[GGA-PBEsol] Pb2FeWO6 (Fm-3m, cubic), cell parameters taken from Ba2FeWO6: net magnetic moment = 0.40 μB per atom
[mBEEF] AcCuTeO6 (P312), +1.2% shear strain between [11-20] and [0001]: net magnetic moment = 0.22 μB per atom
[rev-vdW-DF2] Fe5Co (Cmmm, orthorhombic), cell parameters taken from Fe5Ir: net magnetic moment = 2.41 μB per atom
[r²SCAN] CoPt4Ni (P4/mmm, tetragonal), +2.25% uniaxial deformation along [100]: net magnetic moment = 0.74 μB per atom
[r²SCAN] RuRh2In (Fm-3m, cubic): net magnetic moment = 1.07 μB per atom
[GGA-PBEsol] CoRh2Pd (I-4m2, tetragonal): net magnetic moment = 0.61 μB per atom
[HSE] VNiSb (F-43m, cubic), 2.5 GPa: net magnetic moment = 0.69 μB per atom
[HSE12] Pb2MnTeO6 (Fm-3m), on the lattice of Ba2MnTeO6: net magnetic moment = 0.50 μB per atom
[r2SCAN+rVV10] MnPt2 (Immm), on the lattice of VPt2: net magnetic moment = 1.33 μB per atom
[HSE] iron dioxide (P4_2nm, tetragonal), -0.8% uniaxial deformation along [100]: net magnetic moment = 0.00 μB per atom
[r²SCAN] PtNi2Ga (I-4m2, tetragonal): net magnetic moment = 0.25 μB per atom
[PBEsol+SOC] FeIrNi (I4mm, tetragonal): net magnetic moment = 0.90 μB per atom